Computed values

| Formula | Space group | experimental value | Method | E_form [eV atom⁻¹] |
|---|---|---|---|---|
| Eu1 F5 Lu1 | No. 15 | - | DFT (r2SCAN) | -4.28 |
| Fe6 Ir1 Pt1 | No. 123 | - | DFT (r2SCAN) | -0.17 |
| Ag1 C1 Zr2 | No. 63 | - | DFT (r2SCAN) | -0.58 |
| Nb1 O12 P4 | No. 15 | - | DFT (r2SCAN) | -2.33 |
| F4 Mn3 O2 | No. 31 | - | r2SCAN+U | -2.54 |
| Ba3Ge2As4 | C2/c | - | r2SCAN+rVV10 | -0.88 |
| Co4 Ga2 Mn1 V1 | No. 166 | - | DFT (r2SCAN) | -0.30 |
| LaY | Pmmn | - | DFT (r2SCAN) | 0.03 |
| Br8 K6 Yb1 | No. 225 | - | r2SCAN+rVV10 | -2.02 |
| Br2 H3 I1 | No. 36 | - | r2SCAN+rVV10 | -0.17 |
| Rb3SnSb3 | Cm | - | r2SCAN+rVV10 | -0.49 |
| LiGaSi | F-43m | - | DFT (r2SCAN) | -0.21 |
| Mo3 Nb2 W2 | No. 12 | - | DFT (r2SCAN) | -0.08 |
| Ni5Zn2Si | I4/mmm | - | DFT (r2SCAN) | -0.31 |
| Li5 S4 Sb1 | No. 71 | - | DFT (r2SCAN) | -1.15 |
| Ba2 Mg1 Sn3 Zn4 | No. 115 | - | DFT (r2SCAN) | -0.43 |
| C4 Rh1 Y3 | No. 71 | - | DFT (r2SCAN) | -0.45 |
| Cu2 Ga1 Ir1 | No. 216 | - | DFT (r2SCAN) | -0.16 |
| La1 Na3 Se6 U2 | No. 12 | - | r2SCAN+rVV10 | -1.71 |
| S2 Ti1 | No. 166 | S2 Ti1 (A (low-temperature solid), P-3m1): formation enthalpy -407.1 kJ/mol (298 K) | r2SCAN+rVV10 | -1.49 |
| GdC2 | I4/mmm | formation enthalpy -25 kcal/mol (298 K) | DFT (r2SCAN) | -0.31 |
| La1 Sn1 Sr1 | No. 194 | - | DFT (r2SCAN) | -0.65 |
| Ag2 Al1 Mg1 S4 | No. 82 | - | DFT (r2SCAN) | -0.81 |
| Na2YRhO4 | P2/m | - | DFT (r2SCAN) | -2.15 |
| Cl1 P1 Se2 Sr4 | No. 139 | - | r2SCAN+rVV10 | -2.19 |
| FeCo4 | C2/m | - | DFT (r2SCAN) | -0.06 |
| Cd1 P2 Rb2 Zn1 | No. 187 | - | r2SCAN+rVV10 | -0.47 |
| Ir4 Mg2 Si4 Sr1 | No. 121 | - | DFT (r2SCAN) | -0.79 |
| La1 Sn1 Yb1 | No. 139 | - | DFT (r2SCAN) | -0.80 |
| Ni1 O6 Po1 Zn2 | No. 15 | - | r2SCAN+U | -1.23 |
| Ge4 La2 Pd1 Rh3 | No. 115 | - | DFT (r2SCAN) | -0.91 |
| Al1 Sn1 Y1 | No. 63 | - | DFT (r2SCAN) | -0.56 |